Computed values

MN15-L run on ordered In₁.₅Al₁.₅N₂P (P1, triclinic), neutral vacant Al site (site 2 of 3), 24-atom cell finished: net magnetic moment of the simulation cell (spin only) = 1 μB, highest spin magnetic moment among all atomic sites = 0.284 μB
r²SCAN run on ilmenite NiO₃Ti (R-3, rhombohedral), substitutional vanadium impurity at the Ni site, 1 in 8 finished: net magnetic moment of the simulation cell (spin only) = 17 μB, highest spin magnetic moment among all atomic sites = 2.307 μB
r²SCAN run on KLaNaNbO₅ (P4/nmm, tetragonal), substitutional Ru impurity at the Nb site, 1 in 4 finished: net magnetic moment of the simulation cell (spin only) = 3 μB
r²SCAN+rVV10 run on LiRh4GaO8 (F-43m), neutral Rh-on-Ga antisite, 56-atom cell finished: net magnetic moment of the simulation cell (spin only) = 2 μB, highest spin magnetic moment among all atomic sites = 1.641 μB
r²SCAN+rVV10 run on Al₄O₇Sr (C2/c, monoclinic), substitutional In impurity at the Sr site, 1 in 4 finished: net magnetic moment of the simulation cell (spin only) = 1 μB, highest spin magnetic moment among all atomic sites = 0.314 μB
r²SCAN run on Br₆CsLi₂Y (P1, triclinic), substitutional Zn impurity at the Li site (site 2 of 2), 1 in 6 finished: net magnetic moment of the simulation cell (spin only) = 1 μB, highest spin magnetic moment among all atomic sites = 0.381 μB
GGA-PBEsol run on AlCsSe₂ (Ama2, orthorhombic), substitutional Cd impurity at the Al site, 1 in 8 finished: net magnetic moment of the simulation cell (spin only) = 0.981 μB, highest spin magnetic moment among all atomic sites = 0.082 μB
GGA-PBEsol run on As₃Cs₂ (Fmmm, orthorhombic), substitutional Pb impurity at the As site (site 2 of 2), 1 in 18 (remark: doubtful: the moment doesn't fit the electron count, so bands are partly filled on this k-mesh) finished: net magnetic moment of the simulation cell (spin only) = 0.556 μB, highest spin magnetic moment among all atomic sites = 0.065 μB
r²SCAN+rVV10 run on V3MnGa2C2 (P3m1), neutral C vacancy (next to 6 V), 32-atom cell (remark: doubtful) finished: net magnetic moment of the simulation cell (spin only) = 11.44 μB
r²SCAN+rVV10 run on Cs₄O₄Rh (I4/m, tetragonal), substitutional N impurity at the O site, 1 in 16 (remark: not the ground state) finished: net magnetic moment of the simulation cell (spin only) = 9 μB, highest spin magnetic moment among all atomic sites = 1.467 μB
r²SCAN+D3(BJ) run on Cu₂MgO₈P₂ (C2, monoclinic), neutral vacant Cu site (site 1 of 2), 52-atom cell finished: net magnetic moment of the simulation cell (spin only) = 7 μB, highest spin magnetic moment among all atomic sites = 0.841 μB
HSE run on AtBrGe (P3m1, trigonal), neutral vacant At site, 27-atom cell (remark: doubtful) finished: net magnetic moment of the simulation cell (spin only) = 1 μB